formula  system  method  remark  O–V bond length [angstrom]  z − z(top heavy atom of the adsorbate-free surface) [angstrom]
silicon (100) surface in the 2×1 reconstruction with one hydrogen atom bonded to each dimer atom  O atom (in Cl2OV; bonded to V) of the adsorbed product of the step Si-H* + VOCl3 → Si-VOCl2* + HCl, adsorbate coverage of 0.85 per nm²  r²SCAN+rVV10  the product may have lower forms  1.57  1.5